Simulation summary

## HoMn12 in I-4m2
r2SCAN meta-GGA results
optical reflectivity R at 450 nm: 46 %
optical reflectivity R at 550 nm: 46 %
optical reflectivity R at 633 nm: 49 %
optical reflectivity R at 650 nm: 50 %

## Sr2Ir4SnAs3 in P-4m2
r2SCAN meta-GGA results
resistivity–mean free path product along the worst axis: 33.6 ×10⁻¹⁶ Ω m²

## CaMg(SO4)2 in P-3m1
r2SCAN meta-GGA results
mean atomic volume: 12.3 Å3/atom

## Y2ZrAg in P4/mmm
r2SCAN meta-GGA results
bare plasma frequency ω_pl: 3.37 eV
root-mean-square Fermi velocity: 3.78 ×10⁵ m/s
λ × ρ_0: 17.4 ×10⁻¹⁶ Ω m²
smallest principal plasma frequency: 3.26 eV
plasma frequency along the direction where it is highest: 3.42 eV
ρ_0λ along the best axis: 16.6 ×10⁻¹⁶ Ω m²

## FeCoP4 in P2/m
r2SCAN meta-GGA results
bulk modulus B_0: 173 GPa

## K2TlNpO5 in Immm
r2SCAN meta-GGA results
effective mass of electrons: 26.00 m₀

## PdAl2 in Fm-3m
r2SCAN meta-GGA results
⟨q_Bader⟩(Pd): -3.37 e
⟨q_Bader⟩(Al): 1.69 e

## Cs3Ca2NpS6 in C2/m
r2SCAN+rVV10 results
mean atomic volume: 29.1 Å3/atom

## MgRh3In3 in R-3m
r2SCAN meta-GGA results
electric field gradient V_zz at In: 15.8 ×10²¹ V/m²
EFG asymmetry parameter η at the In site: 0.27
In quadrupolar coupling constant C_Q (absolute value): 294 MHz
maximum indium nuclear quadrupole resonance (NQR) frequency: 48.8 MHz

## Ta3NbW in C2/m
r2SCAN meta-GGA results
remark: metallic, and in good metals electrons carry most of the heat
bulk/shear modulus ratio: 3.41
speed of longitudinal sound waves: 4.40 km s⁻¹
transverse sound velocity: 2.02 km s⁻¹
average speed of sound: 2.28 km s⁻¹
T_D: 261 K
amorphous limit of the lattice thermal conductivity: 0.70 W/mK

## FePt5P in P4/mmm
r2SCAN meta-GGA results
D(E_F) with spin-orbit interaction: 0.25 per eV per atom
cohesive energy including spin-orbit coupling: 5.19 eV per atom

## Mg6AuGa5 in Cmmm
r2SCAN meta-GGA results
crystal density: 5.21 g/cm³

## FePd2Cu2 in C2/m
r2SCAN meta-GGA results
Fe 3d electron count per atom (filled states): 6.5
normalized first moment of the occupied Fe 3d projected density of states about E_F: -3.72 eV
Pd 4d electron count per atom (filled states): 9.4
normalized first moment of the occupied Pd 4d projected density of states about E_F: -3.24 eV
Cu 3d electron count per atom (filled states): 9.8
normalized first moment of the occupied Cu 3d projected density of states about E_F: -2.70 eV

## PdIr2O6 in P321
r2SCAN meta-GGA results
magnetization M: 0.00 μB/atom

## C7H8N2O4 in P-1
r2SCAN+rVV10 results
stiffness matrix element C24: -2.6 GPa
stiffness matrix element C25: -1.9 GPa
stiffness matrix element C26: -0.1 GPa
stiffness matrix element C34: -10.6 GPa
stiffness matrix element C35: -8.7 GPa
stiffness matrix element C36: 4.0 GPa

## FeGeO3 in C2/c
r2SCAN+U shifted to the HSE06 gap results
computed absorption onset energy minus bandgap: 1.67 eV
direct absorption edge (α = 10 μm⁻¹): 4.93 eV
α_dir(589 nm): 0.014 per μm
theoretical maximum power conversion efficiency of a 0.5 μm thick solar cell from direct absorption: 2.4 %

## Rb3Sr(BO3)2 in P-3m1
r2SCAN meta-GGA results
m(O): 0.11 μB

## ZrCoRuSn in F-43m
r2SCAN meta-GGA results
E_f: -0.46 eV per atom

## Sr2CoTaO6 in Fm-3m
r2SCAN+U results
⟨q_Bader⟩(Sr): 1.63 e
⟨q_Bader⟩(Co): 1.59 e
⟨q_Bader⟩(Ta): 2.94 e
⟨q_Bader⟩(O): -1.30 e

## Cs2La2Te3S in P3m1
r2SCAN+rVV10 results
energy offset between the first and second valence bands: 0.00 eV

## SrGaTaO5 in C2/c
r2SCAN meta-GGA results
bulk/shear modulus ratio: 2.32
speed of longitudinal sound waves: 5.42 km s⁻¹
transverse sound velocity: 2.84 km s⁻¹
average speed of sound: 3.17 km s⁻¹
T_D: 396 K
amorphous limit of the lattice thermal conductivity: 1.1 W/mK

## Y5Rh4Ir in P4/mmm
r2SCAN meta-GGA results
magnetization M: 0.02 μB/atom

## BaCaMn2Cl8 in P-3
r2SCAN+U+rVV10 results
energy above the ground-state hull: 114 meV per atom
crystal density: 2.93 g/cm³

## MoZn5Al8 in I-4m2
r2SCAN meta-GGA results
resistivity–mean free path product along the worst axis: 25.4 ×10⁻¹⁶ Ω m²

## CsRb2IrH6 in Fm-3m
r2SCAN meta-GGA results
NN Ir–H separation: 1.67 Å
NN Cs–H separation: 2.77 Å
NN Rb–H separation: 3.18 Å

## Sr3Al3TaSi2O14 in P321
r2SCAN meta-GGA results
NN Si–O separation: 1.60 Å
NN Al–O separation: 1.76 Å
NN Ta–O separation: 1.98 Å
NN Sr–O separation: 2.52 Å

## SrMgF4 in P21
r2SCAN meta-GGA results
NN Mg–F separation: 1.91 Å
NN Sr–F separation: 2.38 Å

## YCuSi3 in P2/m
r2SCAN meta-GGA results
electric field gradient V_zz at Y: 0.89 ×10²¹ V/m²
EFG asymmetry parameter η at the Y site: 0.26
electric field gradient V_zz at Cu: 1.10 ×10²¹ V/m²
EFG asymmetry parameter η at the Cu site: 0.48
Cu quadrupolar coupling constant C_Q (absolute value): 5.86 MHz
maximum copper nuclear quadrupole resonance (NQR) frequency: 3.04 MHz

## Ce2Zn5Sn in Cmcm
r2SCAN meta-GGA results
Ce 5d electron count per atom (filled states): 2.7
normalized first moment of the occupied Ce 5d projected density of states about E_F: -2.08 eV
Ce 4f electron count per atom (filled states): 1.2
normalized first moment of the occupied Ce 4f projected density of states about E_F: -0.32 eV
Zn 3d electron count per atom (filled states): 9.9
normalized first moment of the occupied Zn 3d projected density of states about E_F: -7.35 eV

## Hf3Ni2Cu3 in P-62m
r2SCAN meta-GGA results
DOS at the Fermi level: 0.57 per eV per atom

## Sr3AlN3 in P21/c
r2SCAN meta-GGA results
modulus of rigidity (G): 40.8 GPa
Young's modulus E: 106 GPa
Poisson coefficient: 0.30
crystal density: 4.63 g/cm³
bulk modulus (K): 85.4 GPa
universal anisotropy index (5G_V/G_R + K_V/K_R − 6): 0.53

## Zr3Ru3Ge2Si in P-62m
r2SCAN meta-GGA results
bare plasma frequency ω_pl: 3.94 eV
root-mean-square Fermi velocity: 4.80 ×10⁵ m/s
λ × ρ_0: 16.1 ×10⁻¹⁶ Ω m²
smallest principal plasma frequency: 1.87 eV
plasma frequency along the direction where it is highest: 6.28 eV
ρ_0λ along the best axis: 6.81 ×10⁻¹⁶ Ω m²